Calculations on a neutral Li interstitial in Ge2SiN4 (space group Cc) (28-atom cell, from the pure elements) with PBEsol+D3 (remark: doubtful: it includes the strain energy of another functional's geometry) yield a ΔEf of 2.8 eV.
With GGA-PBEsol, we obtain for a neutral Rh antisite on the Ti site in L12 TiRh₃ (32-atom cell, Ti-rich) a ΔEf of 3.5 eV.